First-principles data

| formula | space group | method | net moment [μB per atom] |
|---|---|---|---|
| C13H7Cl2N2O2 | P-1 | r2SCAN+rVV10 | 0.00 |
| CuF6PdTl2 | I4/mmm | r²SCAN | 0.00 |
| MgPtRuSn | Pmmm | r²SCAN | 0.03 |
| Ba2Gd2O13Si4 | C2/c | r²SCAN | 0.00 |
| Ti11O14 | P-1 | r2SCAN+U | 0.00 |
| K2Ag2US4 | C2/m | r²SCAN | 0.22 |
| B2CoFe5Sc2 | P4/mbm | r²SCAN | 1.08 |
| F12Na6Zn | R-3 | r²SCAN | 0.21 |
| C14H12CoF2O6 | P2_1/c | r2SCAN+rVV10 | 0.09 |
| Co10FeMn4Si5 | R-3m | r²SCAN | 1.30 |
| Cl8H2IrNa | C2/m | r2SCAN+rVV10 | 0.00 |
| Ce4Se3Sn | I4/mmm | r2SCAN+rVV10 | 0.00 |
| CaPaRb2Se4 | P2/m | r2SCAN+rVV10 | 0.00 |
| CeCl6MgRb | P-31c | r2SCAN+U | 0.11 |
| Cs2CuF4 | Cmce | r2SCAN+U | 0.14 |
| B3CrFe | Cmcm | r²SCAN | 0.00 |
| Nb3Fe8Pt | P3m1 | r²SCAN | 1.46 |
| EuGd4N5 | I4/mmm | r²SCAN | 3.40 |
| Li3Mn2S6U | C2/m | r²SCAN | 0.00 |
| B2Cr2Ni | P4/mbm | r²SCAN | 0.00 |
| AgCl6CuOs | P-31c | r²SCAN | 0.00 |
| Ce2KSe3 | P6_3/mmc | r2SCAN+rVV10 | 0.00 |
| Ni3PdSe6 | R3 | r²SCAN | 0.00 |
| Eu4Mg3H14 | P-62m | r²SCAN | 1.33 |